First-principles data

Formula, Space group, System, Theory, Remark, Result
amorphous In-Ga-Zn-O (In:Ga:Zn = 2:2:1), -, "Zn atom (bonded to 4 O; 2.47 Å from the defect) at interstitial H (charge -1; as a hydroxyl; nearest metals Zn at 2.5 Å, In at 2.7 Å, In at 2.8 Å, Ga at 2.9 Å and Zn at 2.9 Å)", HSE06 on r2SCAN geometries, "such values missed their lab check; a learned potential made the glass; it may ionize in a larger cell; metals trap two of the electrons, and in HSE06 such forms are almost never as stable as charge +1; includes a lasting rearrangement of the glass", quadrupole coupling C_Q of ⁶⁷Zn -21.0 MHz
bare (-111) surface of monoclinic HfO2, -, "ligand transfer O* + PCl3 → O-PCl2* + Cl*, which hands Cl to a top Hf atom (originally bonded to 6 O), 1.31 nm² surface cell", r2SCAN+rVV10, -, Cl-Hf distance at the transition state (a bond that the reaction forms) 4.07 Å; P-O distance at the transition state (a bond that the reaction forms) 1.64 Å; P-Cl distance at the transition state (a bond that the reaction breaks) 2.61 Å; lower bound on the transition state's imaginary frequency 154 cm-1
B3-type GaN with cation-site occupancies of 25% Mg and 25% Ti, -, "stress-free, Ga24Mg12Ti12N48 SQS supercell, one configuration", r2SCAN meta-GGA, not checked against measurements, energy relative to the wurtzite phase 52.6 meV per formula unit
reaction Ru(tmm)(CO)3* → Ru(tmm)(CO)2* + CO* on Ru(0001) precovered with 3.1 tmm per nm², -, "1.59 nm² cell, tmm: trimethylenemethane", rev-vdW-DF2, getting through the layer probably has a higher barrier, Ru-C distance in the transition state (breaking bond) 2.56 Å; magnitude of the transition state's imaginary frequency (rigid slab) 118 cm-1; net Bader charge on the adsorbate in the transition state -0.94 e; zero-point correction to the forward barrier -0.08 eV
"non-polar orthorhombic (Pbcn) HfO2 with Ce on 6.25% of the cation sites, with the dopants filling adjacent cation planes in turn, normal to the polar phase's c axis", -, "stress-free, Hf30Ce2O64 cell", HSE06 on r2SCAN+rVV10 geometries, not checked against measurements, highest filled level relative to the polar Pca21 phase's (aligned at the anions) -0.35 eV; lowest empty level relative to the polar Pca21 phase's (aligned at the anions) -0.13 eV
alpha-Al2O3, "R-3c, No. 167", "point defect Rh_i, net spin moment: 1 μB for charge +2, 2 μB for charge +1", r2SCAN meta-GGA, such energies were too low in their lab check, vertical emission energy if radiative (electron capture at charge +2) 2.40 eV; vertical photoionization energy (electron release from charge +1) 5.47 eV; vertical emission energy if radiative (hole capture at charge +1) 1.68 eV; vertical photoionization energy (hole release from charge +2) 4.75 eV
bond-breaking step that turns adsorbed CH3CC into adsorbed CH2CC plus hydrogen adatom on Al/Ni-terminated NiAl(110), -, -, r2SCAN+rVV10//rev-vdW-DF2, the same calculation in rev-vdW-DF2 missed its lab check, activation barrier from the adsorbed reactant 1.31 eV
dissociative attachment process e + Ir(O)H → O + IrH⁻ in the gas phase, -, -, PBE0-D3(BJ)//ωB97X-D3(BJ), not checked against measurements, thermochemical threshold energy at 0 K 3.42 eV